formula & space group & case & method & remark & result & experiment \\
\hline
trigonal TiHfGe & P31m & neutral Ti monovacancy, 27-atom supercell, referenced to the pure elements & PET-MAD-S 1.6 (machine-learned potential) & - & formation energy E_f 2.16 eV & - \\
orthorhombic Al₂SnO₄ & Ama2 & neutral Al monovacancy, supercell size: 42 atoms & HSE06 & - & average outward breathing displacement of the defect's nearest neighbours 0.230 Å; maximum host-atom displacement 1.592 Å & - \\
rhombohedral Al₂Ga₄BP₇ & R3m & - & EV93 & - & calculated max. energy gap near EF 0.894 eV; calculated energy gap between occupied and unoccupied states 0.894 eV & - \\
monoclinic Sn₂TiZr₂Se₁₀ & C2/m & neutral Se monovacancy (next to 2 Ti and 1 Zr), 30-atom supercell, referenced to the pure elements & MACE-MPA-0+D3(BJ) (machine-learned potential) & - & formation energy E_f 1.87 eV & - \\
ZnWSe4 & Pnc2 & - & r2SCAN & - & R at 589 nm 52.78 %; 589 nm refractive index 2.416; extinction coefficient k at 589 nm 2.966; 193 nm refractive index 1.874; extinction coefficient k at 193 nm 1.526 & - \\
(110)-oriented monoclinic ZnPdLa₃ surface & C2/m & 10.4 Å thick & HSE06 & - & WF 2.84 eV & - \\
monoclinic Ag₃RbSe₂ & C2/m & neutral native Se interstitial, 36-atom supercell, referenced to the pure elements & r2SCAN & - & formation energy E_f 1.06 eV & - \\
(110)-oriented cubic Mn₂NbZr surface & Fm-3m & 8.7 Å thick & PBEsol & - & surface formation energy 2.43 J/m2 & - \\
orthorhombic Al₂InSc₃N₆ & Pmmm & Sn incorporated on the Al sublattice, 1-in-8 replacement & r2SCAN & - & calculated max. energy gap near EF 1.346 eV; calculated energy gap between occupied and unoccupied states 0.000 eV & - \\
monoclinic Ga₄Se₃Te₃ & Cm & - & r2SCAN+rVV10 & - & conduction-band effective mass 0.21 m₀ & - \\
hexagonal hafnium(III) nitride & P-62m & - & r2SCAN & - & cell length a 5.378 Å; cell length c 3.025 Å; crystal density 12.65 g/cm3; average nearest-neighbor distance ⟨dNN⟩ 2.194 Å; average distance d_avg from Hf to the 3 nearest atoms 2.211 Å & HfN (fcc, Fm-3m): density = 13.84 g/cm³ (theoretical density) \\
tetragonal SnNi₃Pt₄ & I4/mmm & - & HSE06 & doubtful: the run may have ended in a false, metastable or unconverged electronic or spin state & magnetic moment per atom 0.53 Bohr magnetons per atom & - \\